HISS gives N_O + H near the interface of amorphous SiO₂ on amorphous InGaZnO₄ (1.1 Å into the amorphous InGaZnO4 from interface 2) (remark: one site in one model; a metastable level in HSE06; the glass itself may hold the carrier; the passivant doesn't stay bonded at the defect; the defect moves or rebonds away from this site; includes a wider rearrangement of the stack; an unsure charge correction; its depth differs with its charge; the same calculation in HSE06 missed its lab check) a thermodynamic transition level ε(+5/+4) relative to the valence band maximum of amorphous InGaZnO₄ of 2.96 eV.

TASK gives N_O + F near the interface of amorphous Al₂O₃ on amorphous InGaZnO₄ (0.2 Å into the amorphous InGaZnO4 from interface 1) (remark: one site in one model; a metastable level in HSE06; the glass itself may hold the carrier; includes a wider rearrangement of the stack; its depth differs with its charge; the same calculation in HSE06 missed its lab check) a thermodynamic transition level ε(+3/+2) relative to the valence band maximum of amorphous InGaZnO₄ of 1.89 eV.

HISS predicts that an O vacancy with added H near the interface of amorphous HfO2 on amorphous InGaZnO4 (0.8 Å into the amorphous InGaZnO4 from interface 1) (remark: one site in one model; a metastable level in HSE06; the passivant doesn't stay bonded at the defect; includes a wider rearrangement of the stack; the same calculation in HSE06 missed its lab check) has a thermodynamic transition level ε(+2/+1) relative to the valence band maximum of amorphous InGaZnO₄ of 2.21 eV.